{"compound": "RhSbSe4", "space_group": "C2/m", "system": "2D sheet, 4 layers", "method": "r²SCAN+D3(BJ)", "EA [eV]": 5.0}
{"compound": "Hf5Si4", "space_group": "P4_12_12", "system": "Sn_Si (site 1 of 2), 1 in 16", "method": "PBEsol", "substitution energy [eV]": 1.6}
{"compound": "TiAl", "space_group": "P3m1", "system": "Al_i^{0}, 40-atom cell", "method": "LDA", "DOS near EF (about ±0.4 eV) [states/eV per atom]": 0.842}
{"compound": "BaScAgS2Se", "space_group": "Cmcm", "method": "B3LYP", "calculated largest spacing between adjacent energy levels near the Fermi level [eV]": 2.478, "calculated energy separation between the highest filled and lowest empty states [eV]": 2.478}